Computed values

compound, space group, system, theory, remark, result
calcium magnesium rhodium nitride (CaMgRh2N2), P4/mmm, -, r²SCAN, -, bulk modulus 128 GPa
ordered PbSe0.5Te0.5, R-3m, (0001) plane strained biaxially by +3%, CHGNet 0.3.0 (machine-learned potential), -, "energy relative to the unstrained cell 3.213 meV/atom; mean in-plane stress, positive in tension 0.556 GPa"
Al2B4N5Sb, R3, -, r²SCAN, -, mean electron effective mass 1.22 m_e
Y2Ru2Ga, Immm, -, HISS, -, density of states within about 0.2 eV of the Fermi level 0.379 states/eV per atom; shear modulus (Hill average) 43.93 GPa; Young's modulus (Hill average) 117.7 GPa; Poisson's ratio (Hill average) 0.339; longitudinal speed of sound in a polycrystal 4.892 km/s; transverse speed of sound in a polycrystal 2.414 km/s
nickel silicide (Ni2Si3), P6_3/mmc, -, r²SCAN+rVV10, -, volume 12.8 Å³/atom
Co-Al compound CoAl2, Fm-3m, -, LDA, -, density of states within about 0.2 eV of the Fermi level 0.605 states/eV per atom; mean Fermi velocity 5.828 10⁵ m/s; shear modulus (Hill average) 55.63 GPa; Young's modulus (Hill average) 146.4 GPa; elastic constant C11 216.2 GPa; elastic constant C12 90.56 GPa
Ba-Zr-Rh-Al compound BaZrRhAl, F-43m, -, B3LYP, -, volume 21.9 Å³/atom
hafnium nickel silicide (HfNi2Si2), I4/mmm, at the lattice parameters of TiNi2Si2, N12, without LO-TO splitting, highest zone-center phonon frequency 542 cm-1
Ca-Mg-Ag-La compound Ca3MgAg5La3, Imm2, -, r²SCAN, -, volume 27.0 Å³/atom
Mo-In-Zn compound MoInZn2, P4/mmm, -, r²SCAN, -, "resistivity times mean free path, ρλ (along c) 12.07 10⁻¹⁶ Ω m²"
InB4N5, Imm2, at 1.5 GPa, SCAN+rVV10, -, calculated smallest direct gap 2.619 eV
copper zinc gallium telluride (CuZn2GaTe4), I-42m, (100) plane strained biaxially by +0.8%, Hartree-Fock, -, "energy relative to the unstrained cell 0.756 meV/atom; mean in-plane stress, positive in tension 0.486 GPa"
CaBiAsO6, P312, (11-20) plane strained biaxially by -1%, MACE-MPA-0+D3(BJ) (machine-learned potential), -, "energy relative to the unstrained cell 1.420 meV/atom; mean in-plane stress, positive in tension -1.744 GPa"
B5N2SbPAs, Cm, -, rev-vdW-DF2, -, density of states within about 0.4 eV of the Fermi level 0.059 states/eV per atom
InAlAsBi, P-4m2, on the lattice of InAlAsSb, HSE, -, calculated smallest direct gap 0.211 eV
ordered BeTe0.75Se0.25, Amm2, (010) plane strained biaxially by +2%, HSE, -, lattice constant a 3.990 Å; lattice constant b 9.428 Å; lattice constant c 9.572 Å; density 4.591 g/cm³; mean distance to the nearest neighbour 2.360 Å; shortest distance from Be to its first shell of neighbours 2.292 Å